Calculated properties

Formula	Case	Theory	Remark	Result
ring-opening reaction of cyclo[CCCCHCH]* to adsorbed CCHCHCC over Ru(101̄5)	-	harmonic transition-state theory on rev-vdW-DF2	this method missed its lab check on barriers	log₁₀ of the forward rate constant kf (s⁻¹) at 200 °C 11.5; log₁₀ of the forward rate constant kf (s⁻¹) at 300 °C 11.8; log₁₀ of the forward rate constant kf (s⁻¹) at 400 °C 12.0; log10 kr (s⁻¹) for the reverse reaction at 300 °C 1.3
the aqueous cleavage of the Ge-Si bond of Ge(GeH3)(SiH3)(OH)-SiH3 (a cluster model of SiGe) by water	3 further explicit waters, in pure water, direct path with no adduct	ωB97M-V/C-PCM//B3LYP-D4	this method missed its lab check; the change with temperature is unreliable; ωB97M-V's barriers for Ge and SiGe are far above those from measured etch rates	per-bond log10 TST rate (rate in s⁻¹) in water alone at T = 80 °C -13.6; per-bond log10 TST rate (rate in s⁻¹) in water alone at T = 160 °C -10.2